## orthorhombic ordered In0.5Ga0.25Al0.25Sb0.25As0.75 [Pmm2, orthorhombic]
PET-OMat-S (machine-learned potential) results
formation energy: -0.3 eV/atom

## tetragonal Th4O4Se3S [I4mm, tetragonal]
DFT (LDA) results
remark: doubtful: it includes the strain energy of another functional's geometry
formation energy: -3.2 eV/atom

## tetragonal CoAgAl2 [P4/mmm, tetragonal]
PET-OMat-S (machine-learned potential) results
formation energy: -0.3 eV/atom

## MnFePtNi9 [Amm2]
SevenNet-0 (machine-learned potential) results
formation energy: 0.0 eV/atom

## monoclinic Be6Te5S [Cm, monoclinic]
PET-MAD-S 1.6 (machine-learned potential) results
formation energy: -0.6 eV/atom

## rhombohedral TiAlC2 [R-3m, rhombohedral]
DFT (LDA) results
remark: doubtful: it includes the strain energy of another functional's geometry
formation energy: -0.1 eV/atom

## orthorhombic Ta2O5 [Cmmm, orthorhombic]
DFT (r2SCAN) results
remark: doubtful: it includes the strain energy of another functional's geometry
formation energy: -3.1 eV/atom
experiment: Ta2O5 (β): formation enthalpy -489 kcal/mol (powder, 298.15 K, combustion bomb calorimetry)

## trigonal Mg3Zn2CdO6 [P31m, trigonal]
SevenNet-0 (machine-learned potential) results
formation energy: -2.0 eV/atom

## monoclinic ordered TiSi0.5Ge0.5 [C2/m, monoclinic]
PET-OMAD-S (machine-learned potential) results
formation energy: -0.6 eV/atom

## monoclinic MoReS4 [C2/m, monoclinic], 2D sheet, number of layers: 1
PBE+D3(BJ) results
formation energy: -0.6 eV/atom

## TiSnS2TeSe, 2D sheet
DFT-PBE results
formation energy: -0.7 eV/atom

## orthorhombic HfSiTe4 [Cmc21, orthorhombic]
DFT-PBE results
formation energy: -0.4 eV/atom

## NbSiC2 [R3m]
DFT-PBE results
remark: doubtful: it includes the strain energy of another functional's geometry
formation energy: 0.1 eV/atom

## trigonal HfZrSnSe6 [P312, trigonal]
PET-OMat-S+D3(BJ) (machine-learned potential) results
formation energy: -1.0 eV/atom

## orthorhombic ordered InP0.25Sb0.75 [Pmm2, orthorhombic]
PET-OMat-S (machine-learned potential) results
formation energy: -0.1 eV/atom

## monoclinic Ag2In5 [C2/m, monoclinic]
DFT (r2SCAN) results
formation energy: 0.0 eV/atom